DFT results

Ag3NbS2TeSe in Cm, -2% biaxial strain in the (001) plane
functional: r2SCAN
longest distance from Te to its first shell of neighbours: 2.742 Å
strain normal to the (001) plane: 0.897 %

Sc2GeTe4 in C2/m
functional: r2SCAN
formation energy: -1.01 eV/atom

NbCrSr₂O₆ in C2/m, uniaxial strain ε = +3% along [010]
functional: HSE06
remark: not the ground state
lowest optical phonon at the zone centre (negative if imaginary): -48.85 cm⁻¹

AgCd₂Nb in P4/mmm
functional: LDA
density of states within about 0.2 eV of the Fermi level: 0.518 states/eV per atom
mean Fermi velocity: 5.724 10⁵ m/s

Pt₂NiCr₅N₂ in I4/mmm
functional: r2SCAN
density: 10.26 g/cm³
mean distance to the nearest neighbour: 2.110 Å
lattice constant a: 5.537 Å
lattice constant c: 7.785 Å
mean distance from Ni to its 2 nearest neighbours: 1.928 Å
mean distance from Cr to its 2 nearest neighbours: 1.959 Å

BaPb2F6 in Immm
functional: r2SCAN
volume: 18.1 Å³/atom

PbO in Pmn2₁, lattice parameters set to SnO values
functional: DD-r²SCANH
calculated band gap: 2.82 eV
experiment: unstrained PbO (α, P4/nmm): band gap = 1.96 eV (direct)

rock-salt MgSe in Fm-3m
functional: PBEsol
mean lattice thermal conductivity at 300 K: 11.98 W/(m K)
mean lattice thermal conductivity at 300 K with a single isotope of each element: 12.34 W/(m K)

Nb6IrPd in I4/mmm
functional: PET-OMat-S (machine-learned potential)
bulk modulus: 190 GPa

Hf2SiGeO8 in I-4m2
functional: mBEEF
energy of mixing from HfSiO4 and HfGeO4 in the I41/amd structure: 6.693 meV/atom

Sr2ZnCdO2S2 in Cm
functional: LDA
remark: doubtful: it includes the strain energy of another functional's geometry
formation energy: -1.91 eV/atom

Ga₂AgV in P4/mmm
functional: HSE06
calculated band gap: 0.00 eV

Al₃GaSb₄ in Pmm2
functional: SevenNet-l3i5 (machine-learned potential)
formation energy: -0.17 eV/atom

Y2AsBi in P4/nmm
functional: HSE06
calculated band gap: 0.00 eV

inverse perovskite Ba3PbO in Pm-3m, on the lattice of Ba3SnO
functional: r2SCAN
mean distance to the nearest neighbour: 2.959 Å
mean distance from the Pb site to its 12 nearest neighbours: 3.864 Å

Zn2SSe in P-4m2
functional: HSE12
calculated smallest direct gap: 3.037 eV